Calculated properties

Formula & Space group & Case & Functional & Remark & Electron band mass [mₑ] \\
\hline
GeSSe7Sn3 & Cm, monoclinic & 2D form, 2 layers & DFT (r2SCAN) & doubtful & 0.33 \\
GeLi2RaSe4 & I-42m, tetragonal & - & DFT-PBEsol & - & 0.39 \\
CdKS4SiTl & I222, orthorhombic & - & DFT-PBEsol & doubtful & 0.70 \\
Br3ClI2Rb2Te & Cm, monoclinic & - & DFT (r2SCAN) & doubtful & 0.57 \\
ZrTiO4 (zirconium titanate) & P2/c, monoclinic & - & DFT (r2SCAN) & - & 2.05 \\
α-zirconium nitride chloride & - & - & HSE06+D3(BJ) & doubtful & 0.53 \\
barium radium telluride Ba3RaTe4 & Pm-3m, cubic & - & mTASK & - & 0.41 \\
Br3ClCs2Mg & Immm, orthorhombic & - & DFT-PBEsol & - & 0.37 \\